Simulation summary

Pt-Al compound PtAl2 (space group Fm-3m), Pt_i
functional: RPBE
remark: not checked against measurements
effective energy of formation of the defect at 300 °C, stoichiometric crystal: 0.57 eV

Si atom adsorbed on the Si termination of CsCl-type OsSi(111), lowest-energy termination, no surface reconstruction
functional: DFT (r2SCAN)
remark: not checked against measurements; this ideal face wouldn't be stable in equilibrium; uses lower magnetic states in which it wasn't relaxed
E_form^eff (T = 300 °C, vs. bulk crystal at exact stoichiometry): 0.07 eV

Si monovacancy on R-3m CaSi2(0001) with Si termination, lowest-energy termination, no surface reconstruction
functional: DFT (PBEsol)
remark: not checked against measurements; this ideal face wouldn't be stable in equilibrium
E_form^eff (T = 300 °C, vs. bulk crystal at exact stoichiometry): 1.14 eV

surface V_Si on Pd2Si(0001) (Fe2P prototype, Pd/Si termination), lowest-energy termination, no surface reconstruction
functional: DFT (PBEsol)
remark: not checked against measurements; the crystal distorts easily, so it may depend on the cell
E_form^eff (T = 300 °C, vs. bulk crystal at exact stoichiometry): 0.86 eV

IrSi (iridium silicide) (space group Pnma), Ir_Si–V_Si defect complex
functional: DFT (PBEsol)
remark: the same calculation in r2SCAN missed its lab check on diffusion in compounds; the perfect crystal would probably distort at 0 K; the crystal distorts easily, so it may depend on the cell; may not be converged with the cell's size
effective energy of formation of the defect at 300 °C, stoichiometric crystal: 3.48 eV

surface V_Si on LuSi(001) (CrB prototype, Lu/Si termination), bulk-terminated surface
functional: DFT (PBEsol)
remark: not checked against measurements; this ideal face wouldn't be stable in equilibrium
E_form^eff (T = 300 °C, vs. bulk crystal at exact stoichiometry): 0.97 eV

Sc-Al compound ScAl (space group Pm-3m), V_Sc
functional: RPBE
remark: the same calculation in r2SCAN missed its lab check on diffusion in compounds
effective energy of formation of the defect at 300 °C, stoichiometric crystal: 0.63 eV

Si vacancy on Ni/Si-terminated fluorite NiSi2(331), lowest-energy termination, no surface reconstruction
functional: RPBE
remark: not checked against measurements; which defect holds an off-stoichiometry is unsure; this ideal face wouldn't be stable in equilibrium
E_form^eff (T = 300 °C, vs. bulk crystal at exact stoichiometry): 0.82 eV

Si surface vacancy on MnP-structured PdSi(011) with Si termination, lowest-energy termination, no surface reconstruction
functional: DFT (PBEsol)
remark: not checked against measurements; this ideal face wouldn't be stable in equilibrium
E_form^eff (T = 300 °C, vs. bulk crystal at exact stoichiometry): 0.30 eV

the Al adatom on Al-terminated D022 Al3Nb(001), ideal cut, lowest-energy termination
functional: DFT (r2SCAN)
remark: not checked against measurements; this ideal face wouldn't be stable in equilibrium
E_form^eff (T = 300 °C, vs. bulk crystal at exact stoichiometry): -0.04 eV

Mo adatom on Al/Mo-terminated A15 Mo3Al(211), lowest-energy termination, no surface reconstruction
functional: DFT (PBEsol)
remark: not checked against measurements; this ideal face wouldn't be stable in equilibrium
E_form^eff (T = 300 °C, vs. bulk crystal at exact stoichiometry): 0.51 eV

Lu atom adsorbed on Lu-terminated C15-Al2Lu(100), lowest-energy termination, no surface reconstruction
functional: RPBE
remark: not checked against measurements; its lowest form is Lu on Al's site plus Al adatom; this ideal face wouldn't be stable in equilibrium
E_form^eff (T = 300 °C, vs. bulk crystal at exact stoichiometry): 0.44 eV

Si vacancy on the Si termination of C40-phase NbSi2(10-12), lowest-energy termination, no surface reconstruction
functional: RPBE
remark: not checked against measurements; uses lower magnetic states in which it wasn't relaxed; this ideal face wouldn't be stable in equilibrium
E_form^eff (T = 300 °C, vs. bulk crystal at exact stoichiometry): 0.71 eV

missing silicon atom on the B20 RhSi(100) surface terminated by a mixed rhodium–silicon layer, lowest-energy termination, no surface reconstruction
functional: DFT (r2SCAN)
remark: not checked against measurements
E_form^eff (T = 300 °C, vs. bulk crystal at exact stoichiometry): 0.60 eV

Al adatom on the Al-terminated D0_22 Al3Ti(001) surface, lowest-energy termination, no surface reconstruction
functional: DFT (r2SCAN)
remark: not checked against measurements; uses lower magnetic states in which it wasn't relaxed
E_form^eff (T = 300 °C, vs. bulk crystal at exact stoichiometry): 0.47 eV

Cu-Al compound CuAl2 (space group I4/mcm), V_Al
functional: DFT (PBEsol)
remark: the same calculation in r2SCAN missed its lab check on diffusion in compounds
effective energy of formation of the defect at 300 °C, stoichiometric crystal: 1.35 eV

the W vacancy on Si/W-terminated W5Si3-type W5Si3(101), ideal cut
functional: DFT (PBEsol)
remark: not checked against measurements; another, rearranged cut of this plane is lower; this ideal face wouldn't be stable in equilibrium
E_form^eff (T = 300 °C, vs. bulk crystal at exact stoichiometry): 0.46 eV

PdAl (space group P213), interstitial Pd
functional: DFT (r2SCAN)
remark: not checked against measurements
effective energy of formation of the defect at 300 °C, stoichiometric crystal: 3.42 eV

Re-Al compound Re2Al (space group I4/mmm), Al_Re–V_Re defect complex
functional: RPBE
remark: the same calculation in r2SCAN missed its lab check on diffusion in compounds
effective energy of formation of the defect at 300 °C, stoichiometric crystal: 2.81 eV

the Ti vacancy on Si/Ti-terminated Mn5Si3-type Ti5Si3(0001), ideal cut, lowest-energy termination
functional: RPBE
remark: not checked against measurements; its lowest form is Si vacancy plus Si on Ti's site; uses lower magnetic states in which it wasn't relaxed
E_form^eff (T = 300 °C, vs. bulk crystal at exact stoichiometry): 1.64 eV

the Ni adatom on Al-terminated D513 Ni2Al3(10-10), ideal cut, lowest-energy termination
functional: DFT (r2SCAN)
remark: not checked against measurements; a lower form of the defect may exist; uses lower magnetic states in which it wasn't relaxed
E_form^eff (T = 300 °C, vs. bulk crystal at exact stoichiometry): 1.10 eV

Os vacancy on the Al-terminated (111) surface of CsCl-type OsAl, lowest-energy termination, no surface reconstruction
functional: DFT (PBEsol)
remark: not checked against measurements; may depend on the cell's size; this ideal face wouldn't be stable in equilibrium
E_form^eff (T = 300 °C, vs. bulk crystal at exact stoichiometry): -0.71 eV

Al-Zr compound Al3Zr (space group I4/mmm), Al_i, Strukturbericht D0_23
functional: DFT (PBEsol)
remark: not checked against measurements
effective energy of formation of the defect at 300 °C, stoichiometric crystal: 2.36 eV

Os-Al compound Os2Al3 (space group I4/mmm), V_Os
functional: DFT (r2SCAN)
remark: this method missed its lab check on diffusion in compounds; uses lower magnetic states in which it wasn't relaxed
effective energy of formation of the defect at 300 °C, stoichiometric crystal: 1.86 eV